O-modified Al(111) (1.2 O nm⁻² added to the bare surface), recoil ejection of Al from the surface, kick along the outward normal to the Al atom, which has 9 Al-Al and 1 Al-O bonds to the surface and lies 0.76 Å below the highest atom, 0.83 nm² cell at 0 K, one trajectory after a recoil of 5.224 eV; r²SCAN molecular dynamics; local magnetic moment in the atomic spheres of the Al at 8.76 fs 0.00 Bohr magnetons; local magnetic moment in the atomic spheres of the Al at 18.08 fs 0.00 Bohr magnetons; local magnetic moment in the atomic spheres of the Al at 26.19 fs 0.00 Bohr magnetons; local magnetic moment in the atomic spheres of the Al at 36.62 fs 0.00 Bohr magnetons; local magnetic moment in the atomic spheres of the Al at 48.27 fs 0.00 Bohr magnetons; local magnetic moment in the atomic spheres of the Al at 59.4 fs 0.00 Bohr magnetons